1. huanghoite (BaCeC2O6F): r2SCAN+U shear modulus 36.6 GPa, Young's modulus 94.8 GPa, Poisson ratio 0.30, density 4.87 g/cm³, hydrostatic bulk modulus 75.1 GPa, universal anisotropy index 0.87 [observed: density 4.67 g/cm³ (huanghoite, natural mineral, mixed rare earths)]
2. AuCu3-type Pt3Tm: r2SCAN meta-GGA shear modulus 84.2 GPa, Young's modulus 221 GPa, Poisson ratio 0.31, density 18.8 g/cm³, hydrostatic bulk modulus 199 GPa, universal anisotropy index 0.25
3. orthorhombic AuMg2 in Pnma: r2SCAN meta-GGA shear modulus 22.7 GPa, Young's modulus 60.7 GPa, Poisson ratio 0.34, density 7.16 g/cm³, hydrostatic bulk modulus 55.6 GPa, universal anisotropy index 1.7
4. triclinic RbTeS3 in P-1: r2SCAN+rVV10 shear modulus 8.1 GPa, Young's modulus 20.4 GPa, Poisson ratio 0.27, density 3.52 g/cm³, hydrostatic bulk modulus 11.9 GPa, universal anisotropy index 3.4
5. PdAlCr4S8 in I-4m2: r2SCAN meta-GGA shear modulus 41.5 GPa, Young's modulus 109 GPa, Poisson ratio 0.31, density 3.99 g/cm³, hydrostatic bulk modulus 95.7 GPa, universal anisotropy index 0.07
6. tetragonal Au2AgLa2 in P4/mbm: r2SCAN meta-GGA shear modulus 17.7 GPa, Young's modulus 49.0 GPa, Poisson ratio 0.38, density 9.92 g/cm³, hydrostatic bulk modulus 70.1 GPa, universal anisotropy index 0.85
7. Ba4HfO6 in R-3c: r2SCAN meta-GGA shear modulus 39.5 GPa, Young's modulus 103 GPa, Poisson ratio 0.30, density 6.80 g/cm³, hydrostatic bulk modulus 83.1 GPa, universal anisotropy index 0.37
8. C6H6 in Pbca: r2SCAN+rVV10 shear modulus 4.6 GPa, Young's modulus 12.0 GPa, Poisson ratio 0.29, density 1.17 g/cm³, hydrostatic bulk modulus 9.7 GPa, universal anisotropy index 2.0